First-principles data

| crystal | symmetry | system | functional | remark | result |
|---|---|---|---|---|---|
| amorphous InGaZnO4 | - | O atom (bonded to 1 In, 1 Ga and 1 Zn; 2.72 Å from the defect) at an O vacancy holding one H (charge -1; as H on metal; the missing O was bonded to 1 In, 2 Ga and 1 Zn; nearest metals Ga at 1.8 Å, Ga at 2.1 Å, In at 2.3 Å, Zn at 2.4 Å and In at 3.7 Å) | r2SCAN | not checked against measurements; a learned potential made the glass; metals trap two of the electrons, and in HSE06 such forms are almost never as stable as charge +1; without the cell's charged background, about 0.2 eV higher per unit of positive charge; with the core hole its sign may differ | initial-state oxygen 1s core-electron binding energy minus its mean value in the film without defects -0.16 eV; initial-state contribution to the O 1s binding energy shift, referenced to the same atom with no defect present -0.02 eV |
| alpha-cristobalite SiO2 (101) surface, single silanol coverage 4.9 /nm² | - | reaction O-AlCl2* + H2O → O-AlCl(OH)* + HCl (co-reactant's ligand exchange; following O-H* + AlCl3 → O-AlCl2* + HCl; the grafted Al is bonded to one O and one OH of the surface), 1.63 nm² supercell | rev-vdW-DF2//r2SCAN+rVV10 | not checked against measurements | energy of adsorption before reaction, with negative values for bound states -0.95 eV; reaction energy ΔE, separated reactants → separated products 0.20 eV; reaction energy from separated reactants to separated products, best site found 0.10 eV; pre-desorption reaction energy, from separated reactants to adsorbed products -0.28 eV; energy required to desorb the gaseous product 0.48 eV |
| α-Al2O3 | R-3c | interstitial Ru, charge +2, atom: Ru with 6 O at 2.05 Å and 2 Al at 2.27 Å, part of the defect | HSE06 ΔSCF on r2SCAN geometries | such values missed their lab check, which had only other elements | Ru 3d XPS chemical shift vs. Ru on the Al site (q = -1) 2.61 eV |
| NO adsorbed on Al/Ni-terminated NiAl(110) | - | supercell area of 0.94 nm² | optB88-vdW//rev-vdW-DF2 | not checked against measurements | mean adsorption energy per adsorbate at 1.1 per nm² (negative values mean binding) -2.07 eV; mean adsorption energy per adsorbate at 2.1 per nm² (negative values mean binding) -1.97 eV; mean adsorption energy per adsorbate at 4.3 per nm² (negative values mean binding) -1.83 eV; mean adsorption energy per adsorbate at 5.3 per nm² (negative values mean binding) -1.75 eV; mean adsorption energy per adsorbate at 13.8 per nm² (negative values mean binding) -1.42 eV; mean adsorption energy per adsorbate at 14.9 per nm² (negative values mean binding) -1.34 eV |
| Hf in place of one Cu atom 3.6 Å below the Cu(100) surface | - | - | RPBE on rescaled rev-vdW-DF2 geometries | the same calculation in rev-vdW-DF2 missed its lab check on pure metals | Hf_Cu defect formation energy with chemical potentials from solid Hf and solid Cu 0.23 eV; seg. energy (ref. like site at depth 5.4 Å, negative favors this site) 0.08 eV |
| Ru_1 on clean TaC(100) | - | - | transition-state theory on rev-vdW-DF2 with r2SCAN+rVV10's prefactor | the same calculation in r2SCAN+rVV10 missed its lab check on barriers | hopping rate per path in the easiest direction at 25 °C 2.7e+08 s⁻¹; hopping rate per path in the easiest direction at 100 °C 1.2e+09 s⁻¹; hopping rate per path in the easiest direction at 250 °C 6.6e+09 s⁻¹; hopping rate per path in the easiest direction at 400 °C 1.7e+10 s⁻¹ |
| ionizing electron–IrH(CO) collision in the gas phase that yields the IrH cation, a neutral CO fragment and 2 free electrons | - | - | CCSD(T)//ωB97X-D3(BJ) | not checked against measurements; a large triples correction; includes a large, rough spin-orbit shift | thermodynamic threshold energy at 0 K 11.19 eV |
| gas-phase dissociative ionization e⁻ + AlMe(NHMe) → Al(NHMe) + CH3⁺ + 2 e⁻ | - | - | CCSD(T)//ωB97X-D3(BJ) | not checked against measurements | thermodynamic threshold energy at 0 K 11.46 eV |
| single adsorbed niobium atom on a pseudomorphic niobium double layer supported on Mo(110) | - | - | PBEsol | not checked against measurements; functionals disagree on its spin; the added element's arrangement is assumed | Ed (hopping, easiest direction) 0.189 eV |
| Si(100)-(2×1), with one F on each dimer atom | - | etch step (*Ge)SiF3 → *GeF + SiF2(g) (SiF2 leaving; once the site has reacted with 2 F2; Ge in place of two of the site's Si neighbours), 1.18 nm² cell | r2SCAN+rVV10 | this method missed its lab check on desorption; other bonds change too | E_rxn to the isolated products 3.50 eV |
| one F atom replacing one O atom in amorphous In-Zn oxide (In:Zn atomic ratio 1:3) | - | fourfold oxygen site, bonds before substitution 1.95, 1.99 and 2.04 Å to Zn and 2.08 Å to In, εF at the CBM, ½F2 and ½O2 as references | HSE06 | a learned potential made the glass; not checked against measurements; one site in one model; may include the glass's own relaxation; the ion has left its site, so it's more like an interstitial near a neutral vacancy | E_form, charge state -1 0.35 eV |
| clean Au(111) | - | ordered monolayer of the thiol C8H18S (R-SH → RS* + ½ H2, R = octyl), molecular coverage 5.49 nm⁻², 2 per periodic cell | optB88-vdW on rev-vdW-DF2 geometries | this kind of calculation missed its lab check; without the metal adatoms that real thiolates bind; such changes were mostly too negative; noisy by about 0.05 eV; without the herringbone reconstruction | work function difference (coated minus uncoated) -1.41 eV |
| gaseous isopropoxodimethylindium (InMe2(OiPr)) | - | In atom (bonded to O and 2 C), molecule in isolation | PBEsol ΔSCF on r2SCAN+rVV10 geometries | its lab check passed, but lacked some of these elements; its calibration, in a metal, may not carry over | EB(In 3d5/2) (E_vac = 0, calibrated to one experimental line) 450.68 eV |
| clean Ru(0001) | - | reaction [C4H9S]* + MoCl5 → Cl* + [C4H9S]MoCl4 at a full inhibitor layer of butanethiol (bound by BuSH → C4H9S* + ½ H2; 5.7 per nm²), surface cell area 1.57 nm² | rev-vdW-DF2//r2SCAN+rVV10 | not checked against measurements; the separated products may be too high | overall reaction energy, separated reactants to separated products 0.59 eV |
| gas-phase reaction Ti(C5Me5)(OMe)3 + NH3 → Ti(C5Me5)(NH2)(OMe)2 + MeOH | - | - | ωB97M(2)//PBE0-D3(BJ) | not checked against measurements | molar enthalpy of reaction, Δ_rH_m, at 298 K 63.8 kJ mol⁻¹ |
| gas-phase dissociation AsH2Me → AsHMe + H | - | - | r2SCAN-D4//ωB97X-D3(BJ) | not checked against measurements | BDE at 0 K 3.01 eV |
| cobalt metal | P63/mmc, No. 194 | randomly located nitrogen interstitial defects (N_i), 6.2 per 100 host sites, ferromagnetic initial configuration, static lattice, directionally averaged, two-current model | LDA + Kubo-Greenwood on PBEsol geometries | not checked against measurements; spin mixing could raise it; functionals differ widely on it | electrical resistivity in the T → 0 limit 43.0 micro-ohm cm; concentration-normalised residual resistivity of the defects 6.9 μΩ cm per % of sites |
| LiPd2Tl | I4/mmm, No. 139 | geometry optimized at the r²SCAN level | r2SCAN + Boltzmann transport with a constant relaxation time | this method missed its lab check on Hall coefficients for a constant mean free path; the mean Hall coefficient's sign depends on the scattering that is assumed; so anisotropic that a polycrystal's value can lie far from the mean | ordinary RH (B ∥ a, B → 0, 295 K) -0.882 ×10⁻¹⁰ m³/C; low-field ordinary Hall coefficient RH at 295 K for B ∥ c 0.782 ×10⁻¹⁰ m³/C; directional mean of the ordinary Hall coefficient for ωcτ ≪ 1 at 295 K (RH < 0 for electrons) -0.327 ×10⁻¹⁰ m³/C |
| beta-trisilicon tetranitride | - | C-on-N substitution neighboring a C-on-Si substitution, charge -3, on the N site with 3 Si at 1.73 to 1.74 Å, atom: Si with 3 N at 1.72 to 1.75 Å and 1 C at 1.81 Å, 1.8 Å from the defect | HSE06 ΔSCF on r2SCAN geometries | such values missed their lab check; the frozen core may make Si's shifts 10 to 20% too large | EB(Si 2p) − EB(Si 2p, perfect crystal) -2.15 eV |
| hydroxylated m-HfO2(-111) slab with 2.3 singly coordinated and 2.3 bridge-bonded OH groups per nm² of surface | - | F atom (bonded to C; one of 6 alike) of intact adsorbed octafluorocyclobutane, surface concentration Γ = 0.76 nm⁻² | r2SCAN on r2SCAN+rVV10 geometries | - | Bader charge on F in the ground state -0.65 e; Bader charge on F in the core-hole state, including the charge of the hole 0.08 e; extra electrons in the adsorbate's Bader volumes with the core hole relative to the ground state (overestimate of charge transfer) 0.07; spread of initial-state F 1s binding-energy shifts over like sites (maximum minus minimum) 0.28 eV |
| reaction of the OH⁻ anion with WO2(OH)–OWO2OH (model compound for WO3) that cleaves the W–O linkage in water | - | 1 M etchant, +2 explicit H2O, hydrolytic cleavage | PBE0-D3(BJ)/SMD//B3LYP-D4 | this method missed its lab check; includes the metal's uptake of water; the metal may hold too few waters; forms with a further bridge, which can be much lower, were left out | ΔG of the reactant complex vs. separated reactants (25 °C) -117.0 kJ mol⁻¹; activation free energy ΔG‡ for breaking the W-O bond at 25 °C (referenced to infinitely separated reactants) -93.7 kJ mol⁻¹; relative Gibbs energy of the post-reaction complex (25 °C, separated reactants as zero) -107.2 kJ mol⁻¹ |
| aqueous cleavage of the B-O bond of [B(OH)F2-OSiH3]⁻ (a cluster model of borosilicate glass) by water | - | 3 further explicit waters, in pure water, dissociative path | ωB97M-V/SMD//B3LYP-D4 | this method missed its lab check; no saddle was found, so a constrained structure stands in for it | Gibbs energy of the first transition state relative to the separated reactants (B-O breaks, 25 °C) 108.3 kJ/mol |
| electron-induced heterolytic dissociation BCl3(OH2) → BCl3⁻ + H2O⁺ in the gas phase | - | - | ωB97M-V//ωB97X-D3(BJ) | not checked against measurements | thermodynamic threshold energy at 0 K 12.31 eV |
| the gas-phase reaction AlH2Cl → AlH2 + Cl | - | - | a collision-limit estimate on ωB97M(2)//PBE0-D3(BJ) | not checked against measurements | log10(k∞,max/s⁻¹) at 200 °C -38.9; log10(k∞,max/s⁻¹) at 300 °C -29.3; log10(k∞,max/s⁻¹) at 400 °C -22.5 |